LaBO3(101) (Pnma) on Bi4Si3O12(100) (I-43d) by r²SCAN+rVV10 => work of separation per unit area 0.840 J m⁻², shortest distance across the interface 2.18 Å, interface dipole potential -1.04 eV
TmAu(100) (Pm-3m) on Cu(100) (Fm-3m), coincidence cell 4 by r²SCAN+rVV10 => work of separation per unit area 3.19 J m⁻², shortest distance across the interface 2.62 Å, Φ(TmAu) − Φ(Cu) -0.0573 eV
Al(111) (Fm-3m) on MgMoN2(10-14) (P6_3/mmc), coincidence cell 2 by r²SCAN+rVV10 (remark: this method failed a lab check: work of separation) => work of separation per unit area 2.97 J m⁻²
SrNb2O6(010) (P2_1/c) on ZrSe3(001) (P2_1/m) by r²SCAN+rVV10 => work of separation per unit area 0.346 J m⁻², shortest distance across the interface 3.04 Å, interface dipole potential 0.0894 eV